CFO/Pt(111) was studied in rev-vdW-DF2, where its net Bader charge of the adsorbate equals -0.20 e, its adsorption-induced work function shift Δφ for a surface area of 1.29 nm² per adsorbate equals 0.32 eV and its maximum harmonic vibrational wavenumber of the adsorbate equals 1735 cm^-1.

Within rev-vdW-DF2, H2 adsorbed on Si-terminated IrSi(011) (axes b < a < c) precovered with 12.7 F per nm² (1.57 nm² cell) (remark: the surface itself rearranges; the layer rearranges into a lower form than its reference; an adsorbed state may be short-lived; the layer has a lower arrangement that the search missed; the search may have missed a lower arrangement of the layer; may include a further rebuilding of the surface; the layer is metastable) is found to have a net Bader charge of the adsorbate of 0.01 e, an adsorption-induced work function change of 0.01 eV and a maximum harmonic vibrational wavenumber of the adsorbate of 4297 cm^-1.

SiCl4 adsorbed on Si-terminated Mo3Si(110) precovered with 8.9 C per nm² (1.35 nm² cell) was studied in rev-vdW-DF2 (remark: the surface itself rearranges; may include a further rebuilding of the surface), where its net Bader charge of the adsorbate equals -0.03 e, its adsorption-induced work function change equals -0.10 eV and its maximum harmonic vibrational wavenumber of the adsorbate equals 592 cm^-1.

Within rev-vdW-DF2, Ru(dmpd)2 adsorbed on Ru(0001) precovered with 7.5 CO per nm² (1.59 nm² cell, dmpd: 2,4-dimethylpentadienyl) is found to have a net Bader charge of the adsorbate of 0.61 e, an adsorption-induced work function change of -1.42 eV and a maximum harmonic vibrational wavenumber of the adsorbate of 3130 cm^-1.

atomic I adsorbed on Si-terminated MnP-type RhSi(011) (axes b < a < c) precovered with 8.2 I per nm² (1.58 nm² cell) was studied in rev-vdW-DF2 (remark: the layer rearranges into a higher form than its reference, and a lower one may exist), where its net Bader charge of the adsorbate equals -0.03 e, its adsorption-induced work function change equals -0.01 eV and its maximum harmonic vibrational wavenumber of the adsorbate equals 136 cm^-1.

W(CO)6 on 1 ML H-capped 4H-SiC(0001) (one H atop each top Si) (intact molecule, surface coverage 1.02 nm^-2) was studied in r²SCAN+rVV10, where its net Bader charge of the adsorbate equals -0.02 e and its adsorption-induced change in vacuum level, ΔE_vac equals -0.02 eV.

Within rev-vdW-DF2, CH3 adsorbed on Al-terminated Al3Ti(110) precovered with 8.6 Br per nm² (1.4 nm² cell) (remark: the surface itself rearranges; the layer has a lower arrangement that the search missed; may include a further rebuilding of the surface) is found to have a net Bader charge of the adsorbate of -0.66 e, an adsorption-induced work function change of -0.14 eV and a maximum harmonic vibrational wavenumber of the adsorbate of 3015 cm^-1.

Within rev-vdW-DF2, TiI4 on N(CH3)2-covered C54 TiSi2(111) (Si-terminated, initially 3.7 N(CH3)2/nm²) (1.36 nm² of surface per periodic cell) is found to have a net Bader charge of the adsorbate of -0.35 e, an adsorption-induced work function change of 1.33 eV and a maximum harmonic vibrational wavenumber of the adsorbate of 308 cm^-1.

cyclo[CH2CH2CHCHCH2CHCHCH] adsorbed on Al/Cu-terminated η2-CuAl(001) (axes b < c < a) was studied in rev-vdW-DF2, where its net Bader charge of the adsorbate equals -1.86 e, its adsorption-induced work function shift Δφ for a surface area of 1.23 nm² per adsorbate equals -0.11 eV and its maximum harmonic vibrational wavenumber of the adsorbate equals 3012 cm^-1.

Hf(NMe2)4 adsorbed on hydroxylated monoclinic ZrO2(-111), with 2.3 terminal OH, 2.3 bridging OH and 2.3 H2O per nm² (intact molecule, surface coverage 0.75 nm^-2) was studied in r²SCAN+rVV10 (remark: partly dissociated, with a bond stretched by over 18%; at best metastable, as a reacted form is lower in r2SCAN+rVV10; a bond of the surface opens), where its net Bader charge of the adsorbate equals 0.12 e and its adsorption-induced change in vacuum level, ΔE_vac equals -0.21 eV.

CH3NC(CH3)NCH adsorbed on CoSi2(110) exposing both Co and Si atoms was studied in rev-vdW-DF2, where its net Bader charge of the adsorbate equals -1.85 e, its adsorption-induced work function shift Δφ for a surface area of 1.21 nm² per adsorbate equals -0.93 eV and its maximum harmonic vibrational wavenumber of the adsorbate equals 3050 cm^-1.

Within r²SCAN+rVV10, MoF6 adsorbed on GaN(0001), with NH2 on three in four of the top Ga atoms and NH3 on the rest (coverage 0.95 per nm², intact) (remark: the gap nearly closes, so it's sensitive to the cell and method; the slab has an unscreened polarization field) is found to have a net Bader charge of the adsorbate of -0.30 e, an adsorption-induced change in vacuum level, ΔE_vac of 0.96 eV and an absolute net spin population of the adsorbate from Hirshfeld analysis of 0.29 μ_B.